{"compound": "(100) tetragonal Sr4Sb2N surface", "space_group": "I4/mmm", "system": "t_film = 5.0 Å", "method": "HISS", "remark": "doubtful", "density of states within about 0.2 eV of the Fermi level [states/eV per atom]": 0.737}